Calculated properties

When Ru2Sr2Ge2C in C2/m is calculated with r2SCAN, the V/N is 20 Å3/atom. When AuSe (gold selenide) in I4/m is calculated with r²SCAN+rVV10, the shortest Au–Se distance is 2.49 Å. When the Y-Mg-Pt compound Y6Mg23Pt in Fm-3m is calculated with r2SCAN, the ⟨q_Bader⟩(Y) is 1.42 e, the ⟨q_Bader⟩(Mg) is -0.25 e and the ⟨q_Bader⟩(Pt) is -2.82 e. We ran r2SCAN on ScNi9Ge2 (scandium nickel germanide) in P4/mmm and found that its worst-axis ρ0λ is 24.0 ×10⁻¹⁶ Ω m² and its current spin polarization is 14 %. When the Pd-Zn-In compound Pd2Zn3In in P6/mmm is calculated with r2SCAN, the lightness in the CIE L*a*b* color space is 77, the colour parameter a* is -1, the b* coordinate in CIELAB colour space is -5 and the CIELAB chroma is 5. We ran r2SCAN on La5Zn4Sn in P4/mmm and found that its ħω_p is 3.31 eV, its rms Fermi velocity ⟨v_F²⟩^(1/2) is 3.92 ×10⁵ m/s, its electrical resistivity times electron MFP is 21.2 ×10⁻¹⁶ Ω m², its minimum plasma energy ħω_p is 2.60 eV, its maximum plasma frequency is 3.61 eV and its electrical resistivity times electron mean free path (ρ·λ) for transport along the best axis is 17.9 ×10⁻¹⁶ Ω m². We ran r2SCAN on Nb2Pd9Sb (niobium palladium antimonide) in P4/mmm and found that its ħω_p is 2.55 eV, its rms Fermi velocity ⟨v_F²⟩^(1/2) is 2.90 ×10⁵ m/s, its electrical resistivity times electron MFP is 25.4 ×10⁻¹⁶ Ω m², its minimum plasma energy ħω_p is 1.83 eV, its maximum plasma frequency is 2.84 eV and its electrical resistivity times electron mean free path (ρ·λ) for transport along the best axis is 20.7 ×10⁻¹⁶ Ω m². We ran r2SCAN on LaPd3Ga in Imma and found that its DOS(EF) is 0.42 per eV per atom. We ran r2SCAN on the Mn-Co compound MnCo in Pm-3m and found that its volume-normalised absorption cross-section of a small spherical particle in water over 400–700 nm is 8.9 μm²/μm³ and its volume-normalised absorption cross-section of a small spherical particle in water over 700–1350 nm is 8.1 μm²/μm³. When C6H16Cl2CuN8O2S2 in P21/c is calculated with r²SCAN+rVV10, the NV (300 K) is 3.8e+20 per cm³, the energy offset ΔE to the next same-spin valence band is 0.00 eV and the splitting between the highest spin-up and highest spin-down valence states is 0.00 eV. We ran r2SCAN on α-UB2C and found that its Im ε_inter at ħω = 0.5 eV is 40, its Im ε_inter at ħω = 0.75 eV is 35, its Im ε_inter at ħω = 1 eV is 31, its Im ε_inter at ħω = 1.25 eV is 22, its Im ε_inter at ħω = 1.5 eV is 20 and its Im ε_inter at ħω = 2 eV is 18. When Ag2Mg2AsO6 in C2/m is calculated with r2SCAN, the magnetic moment is 0.1 μB/atom.